Simulation summary

Within ωB97X-D3(BJ), gaseous As(NEtMe)2(OH)⁺ (doublet, cation of: bis(ethylmethylamino)(hydroxy)arsine) is found to have a highest Hirshfeld spin population on one ethylmethylamido ligand of 0.93 and a Hirshfeld fragment spin population ρ_spin of the hydroxo ligand of 0.00.